{"compound": "triclinic strontium lanthanum bismuth sulfide (Sr₅La₁₉Bi₃S₂₉)", "space_group": "P1", "method": "Meep, on r2SCAN with the gap of HSE06", "wire-grid extinction ratio at 248 nm [dB]": 50.4, "wire-grid transmittance at 248 nm [%]": 41}
{"compound": "monoclinic Cu₂SiTe₃", "space_group": "Cc", "method": "AMSET without the carriers' screening of phonons (r2SCAN's bands fitted to HSE06's, with spin-orbit coupling)", "Seebeck coefficient with 10¹⁹ holes per cm³ at 600 K by AMSET [μV/K]": 304, "rate at which polar phonons scatter holes in the pure crystal at 600 K [per ps]": 12.6, "share of polar phonons in the pure crystal's scattering of holes at 600 K [%]": 79, "conductivity with 10¹⁹ holes per cm³ at 600 K by AMSET [S/cm]": 259}
{"compound": "rhombohedral rubidium scandium fluoride (RbScF₃)", "space_group": "R3̄m", "method": "DFT-r2SCAN", "energy of formation [eV/atom]": -3.3}
{"compound": "Ga2Al3Ge10P5", "space_group": "Pmm2", "method": "DFT-r2SCAN", "shear modulus [GPa]": 54, "Young's modulus [GPa]": 133}
{"compound": "CrVO4-type indium vanadate", "method": "BSE on r2SCAN", "linear dichroism of the O K edge [Mb]": 3.25, "depth of the O K edge's first peak under the conduction band by the Bethe-Salpeter equation [eV]": 2.7}
{"compound": "tetragonal Ru₆Ag₅Zn₂Al₂Ge₃", "space_group": "P4/mmm", "method": "DFT-r2SCAN", "energy of formation [eV/atom]": -0.3}
{"compound": "B3 beryllium sulfide", "measured": "band gap = 5.5 eV", "method": "DFT-HSE06", "calculated band gap [eV]": 4.1}
{"compound": "rhombohedral Tl₃GeTe₃", "space_group": "R3̄", "system": "temperature: 300", "method": "Boltzmann equation in PET-MAD, on a structure that the potential relaxed and DFT didn't", "mean lattice thermal conductivity at 300 K by the Boltzmann equation in a learned potential [W/(m K)]": 0.37, "lattice thermal conductivity in its best direction at 300 K by the Boltzmann equation in a learned potential [W/(m K)]": 0.40, "lattice thermal conductivity in its worst direction at 300 K by the Boltzmann equation in a learned potential [W/(m K)]": 0.36, "ratio of the best direction's lattice thermal conductivity to the worst's at 300 K by the Boltzmann equation in a learned potential": 1.11, "mean lattice thermal conductivity with one isotope of each element at 300 K by the Boltzmann equation in a learned potential [W/(m K)]": 0.37, "mean width of the phonons, as a share of their frequency, at 300 K by the Boltzmann equation in a learned potential [%]": 5.03}
{"compound": "ScTa3C4", "space_group": "Pm-3m", "method": "DFT-r2SCAN", "energy of formation [eV/atom]": -0.8}
{"compound": "tetragonal intermetallic PdZn₃", "space_group": "I4/mmm", "method": "DFT-r2SCAN", "density [g/cm³]": 9.05, "energy above competing phases [meV/atom]": -11, "cohesive energy [eV/atom]": 2.50, "states at Fermi level [per eV per atom]": 0.20}
{"compound": "GaAs5", "space_group": "Pbam", "system": "(100) surface", "method": "r2SCAN+rVV10", "surface energy [J/m2]": 0.2}
{"compound": "orthorhombic vanadium sesquioxide", "space_group": "Pbcn", "system": "double counting: following, bands: r2scan, kelvin: 600", "method": "r2SCAN+DMFT at 600 K, paramagnetic, with an assumed rate for phonons", "resistivity at 600 K by DMFT [μΩ cm]": 3290, "Seebeck coefficient at 600 K by DMFT [μV/K]": 29}